MoSi2 in I4/mmm, antisite disorder, long-range order parameter 0.76, where 1 is ordered and 0 random / GGA-PBEsol / d_min(Mo–Mo): 2.47 Å / shortest Mo–Si distance: 2.32 Å / d_min(Si–Si): 2.30 Å
amorphous Mo35Al65, melt-quenched / GGA-PBEsol (remark: a learned potential made the glass) / closest Mo···Mo contact: 2.43 Å / minimum Mo–Al interatomic distance: 2.50 Å / closest Al···Al contact: 2.40 Å